r²SCAN+U predicts that CuFe2Mo3O12 (P-1) has a G of 22 GPa and a modulus of elasticity of 56 GPa.